{"compound": "In3Ga2As2Bi3", "space_group": "R3m", "method": "PBEsol", "enthalpy of formation [eV atom⁻¹]": -0.02}
{"compound": "In3AlN2SbP", "space_group": "Cm", "method": "PBEsol", "enthalpy of formation [eV atom⁻¹]": 0.01}